DFT results

HSE06 ΔSCF on r²SCAN geometries predicts that Cl on As's site in zinc-blende GaAs [F-43m] (charge 0, atom: As with 4 Ga at 2.46 to 2.79 Å, 3.8 Å from the defect) (remark: such values missed their lab check; one k-point can split like atoms by about 0.3 eV) has an As 3d XPS chemical shift relative to the defect-free host of -0.14 eV.
ωB97M-V/SMD//B3LYP-D4 with 12 explicit outer waters and a learned potential's vibrations predicts that the aqueous conversion of [HfF(OH)4(H2O)2]⁻ (capped trigonal prismatic, singlet) to [HfF(OH)4(H2O)]⁻ (octahedral, singlet) (stoichiometry completed with H₂O(l)) (remark: not checked against measurements; unsure by about 10 kJ/mol) has a standard Gibbs energy change (ΔG°, 25 °C) of 4.0 kJ/mol.
PBE0-D3(BJ)//ωB97X-D3(BJ) predicts that the gas-phase dissociative ionization e⁻ + ZnHCl → ZnH⁺ + Cl + 2 e⁻ (remark: not checked against measurements) has a thermochemical reaction threshold ΔE(0 K) of 12.49 eV.
transition-state theory on optB88-vdW//r²SCAN+rVV10 gives 3-hexyne adsorbed on bare Cu(111) slab (simulation cell cross-section 0.88 nm²) (remark: not checked against measurements) an Ea(molecular desorption, 250 °C) in the Arrhenius rate law of 1.32 eV, a common logarithm of k_des in s⁻¹ for the molecularly adsorbed species leaving intact at 150 °C of 3.0, a common logarithm of k_des in s⁻¹ for the molecularly adsorbed species leaving intact at 250 °C of 6.0, a common logarithm of k_des in s⁻¹ for the molecularly adsorbed species leaving intact at 350 °C of 8.0 and a common logarithm of k_des in s⁻¹ for the molecularly adsorbed species leaving intact at 450 °C of 9.4.